DFT results

MgZnO2 in P-4m2 (under an applied pressure of 4.5 GPa) was studied in GGA-PBEsol, where its lowest zone-centre optic mode frequency (negative when imaginary) equals 178.4 cm⁻¹, its isotropic average of the lattice thermal conductivity tensor at room temperature equals 42.39 W/m-K, its κ_L (⊥ c, 300 K) equals 46.33 W/m-K, its c-axis κ_lat at room temperature equals 34.52 W/m-K and its mean κ_lat of the monoisotopic crystal at room temperature equals 46.55 W/m-K.
Within HISS, CrCoPt2 in P4/mmm (remark: doubtful: the cell isn't fully relaxed) is found to have a lowest zone-centre optic mode frequency (negative when imaginary) of 121.9 cm⁻¹.
SiGe7 in P-4m2 (-3% uniaxial strain along [110]) was studied in HSE, where its lowest zone-centre optic mode frequency (negative when imaginary) equals 74.30 cm⁻¹.
Rb3LaBr6 in R-3 was studied in SevenNet-0 (machine-learned potential), where its lowest zone-centre optic mode frequency (negative when imaginary) equals 29.62 cm⁻¹.